Calculations on the reactant complex of the gas-phase protolysis Nb(NH2)Cl4 + NH3 → Nb(NH2)2Cl3 + HCl (singlet) with ωB97X-D3(BJ) yield a H-Cl distance (bond that the reaction forms) of 2.71 Å and a H-Cl Mayer bond order (bond that the reaction forms) of 0.00.

Calculations on the GeCl$_{4}$ + CH$_{3}$SH → GeCl$_{3}$SCH$_{3}$ + HCl protolysis transition state in the gas phase (S = 0 pathway) with ωB97X-D3(BJ) yield a H-Cl distance (forming bond) of 1.70 Å and a H-Cl Mayer bond order (forming bond) of 0.34.

With ωB97X-D3(BJ), we obtain for the gas-phase protonolysis TS for WO(OH)Cl3 + H2O → WO(OH)2Cl2 + HCl (on the S = 0 spin surface) a H-Cl distance (forming bond) of 1.46 Å and a H-Cl Mayer bond order (forming bond) of 0.64.

Calculations on the reactant complex of the gas-phase protolysis TiCp(OH)2Cl + H2O → TiCp(OH)3 + HCl (spin multiplicity 1) with ωB97X-D3(BJ) yield a H-Cl distance (bond that the reaction forms) of 2.83 Å and a H-Cl Mayer bond order (bond that the reaction forms) of 0.00.

Calculations on the W(NH$_{2}$)Cl$_{4}$ + NH$_{3}$ → W(NH$_{2}$)$_{2}$Cl$_{3}$ + HCl protolysis transition state in the gas phase (doublet reaction channel) with ωB97X-D3(BJ) yield a H-Cl distance (forming bond) of 1.33 Å and a H-Cl Mayer bond order (forming bond) of 0.83.

With ωB97X-D3(BJ), we obtain for the encounter complex in the gas-phase protolytic reaction of Zr(CH$_{3}$O)$_{3}$Cl with CH$_{3}$OH yielding Zr(CH$_{3}$O)$_{4}$ and HCl (spin multiplicity 1) a H-Cl distance (bond that the reaction forms) of 2.61 Å and a H-Cl Mayer bond order (bond that the reaction forms) of 0.03.

Calculations on the gas-phase protonolysis TS for RhCl3 + (CH3)2NNH2 → Rh(CH3N(CH3)NH)Cl2 + HCl (on the S = 0 spin surface) with ωB97X-D3(BJ) yield a H-Cl distance (forming bond) of 1.43 Å and a H-Cl Mayer bond order (forming bond) of 0.70.

With ωB97X-D3(BJ), we obtain for the encounter complex in the gas-phase protolytic reaction of NbCl$_{5}$ with CH$_{3}$SH yielding Nb(CH$_{3}$S)Cl$_{4}$ and HCl (spin multiplicity 1) a H-Cl distance (bond that the reaction forms) of 2.89 Å and a H-Cl Mayer bond order (bond that the reaction forms) of 0.00.

With ωB97X-D3(BJ), we obtain for the encounter complex in the gas-phase protolytic reaction of Mo(OH)$_{2}$Cl$_{2}$ with H$_{2}$O yielding Mo(OH)$_{3}$Cl and HCl (spin multiplicity 3) a H-Cl distance (bond that the reaction forms) of 2.76 Å and a H-Cl Mayer bond order (bond that the reaction forms) of 0.02.

With ωB97X-D3(BJ), we obtain for the TaH$_{2}$Cl$_{3}$ + H$_{2}$ → TaH$_{3}$Cl$_{2}$ + HCl protolysis transition state in the gas phase (S = 0 pathway) a H-Cl distance (forming bond) of 1.32 Å and a H-Cl Mayer bond order (forming bond) of 0.85.